Computed values

Diffusion of interstitial O in TiAl3 [I4/mmm, No. 139] was studied in RPBE on rescaled r2SCAN geometries (remark: not checked against measurements), where its migration barrier for diffusion within the (001) plane (without zero-point energy) equals 0.27 eV and its migration barrier for diffusion within the (001) plane (with zero-point energy from r2SCAN) equals 0.27 eV.